Calculated properties

Task: estimate the PBE+D3(BJ) result for W3MoS8 in P-6m2, hexagonal (at 2 gigapascals).
Answer: change in volume -3.231 %

Task: estimate the rev-vdW-DF2 result for SnTiTe4 in P-3m1, trigonal (at 4.5 gigapascals).
Answer: change in volume -9.748 %

Q: What does PBE+D3(BJ) give for FePSe3 in R-3, rhombohedral (at 1.5 gigapascals) (remark: doubtful)?
A: The change in volume is -4.067 %.

Q: What does DFT (PBEsol) give for RuIrCo in P3m1, trigonal (at 12 gigapascals)?
A: The change in volume is -3.518 %.

Task: estimate the DFT (PBEsol) result for BiFeO3 in R3m, rhombohedral (at 12 gigapascals).
Answer: change in volume -9.602 %

Task: estimate the DFT (PBEsol) result for BaAl2HfO6 in P4/mmm (at 10 GPa).
Answer: change in volume -4.384 %

Task: estimate the DFT (PBE) result for GaN (at 10 gigapascals).
Answer: change in volume -5.090 %

Task: estimate the DFT (PBEsol) result for Ba2ZrTiSe6 in P-3m1 (at 1.5 GPa).
Answer: change in volume -3.106 %

Task: estimate the DFT (PBEsol) result for MgZn4O5 in R3m, rhombohedral (at 20 gigapascals).
Answer: change in volume -10.58 %

Q: What does DFT (PBE) give for alpha-alane (AlH3) (at 1.5 gigapascals)?
A: The change in volume is -4.840 %.

Q: What does PBE+D3(BJ) give for H2Sb2HfO6 in P-3m1, trigonal (at 1.5 gigapascals)?
A: The change in volume is -8.188 %.

Q: What does DFT (PBEsol) give for Re3O4 in R-3m, rhombohedral (at 6 gigapascals)?
A: The change in volume is -1.741 %.

Task: estimate the DFT (PBEsol) result for NaLiTa2S6 in R32, rhombohedral (at 5 gigapascals).
Answer: change in volume -5.501 %

Q: What does r2SCAN meta-GGA give for TaNbSi2 in R-3m, rhombohedral (at 8 gigapascals)?
A: The change in volume is -4.441 %.

Q: What does DFT-LDA give for ZrWSiN in R3m, rhombohedral (at 15 gigapascals)?
A: The change in volume is -5.987 %.

Q: What does DFT (PBEsol) give for Pb5STe4 in I4/mmm (at 1.5 GPa)?
A: The change in volume is -2.985 %.

Q: What does DFT (PBE) give for Lu2Ge2O5 in P-3m1 (at 8 GPa)?
A: The change in volume is -13.54 %.

Q: What does r2SCAN meta-GGA give for PbZnTe2 in R-3m, rhombohedral (at 1 gigapascals)?
A: The change in volume is -1.893 %.

Q: What does DFT (PBEsol) give for Be in P63/mmc, hexagonal (at 8 gigapascals)?
A: The change in volume is -5.701 %.

Q: What does PBE+D3(BJ) give for W2S3Se in P3m1, trigonal (at 3 gigapascals)?
A: The change in volume is -4.495 %.

Task: estimate the rev-vdW-DF2 result for GeSi6C7 in R3m, rhombohedral (at 6 gigapascals).
Answer: change in volume -4.954 %

Q: What does DFT (PBEsol) give for MnFeTi2O6 in R3, rhombohedral (at 3 gigapascals)?
A: The change in volume is -1.619 %.

Task: estimate the DFT (PBEsol) result for W3MoO12 in I4mm, tetragonal (at 12 gigapascals).
Answer: change in volume -5.701 %

Q: What does DFT (PBEsol) give for WMo6C7 in P-6m2, hexagonal (at 2 gigapascals)?
A: The change in volume is -0.525 %.